First-principles data

Task: estimate the hybrid DFT (HSE06) result for LiGa2Al4SnAs7 (R3m).
Answer: computed least direct gap 1.87 eV

Task: estimate the r2SCAN+rVV10 result for NaBiCl4 (P21212).
Answer: density 3.73 g/cm³, energy above competing phases -1 meV/atom and cohesive energy 3.01 eV/atom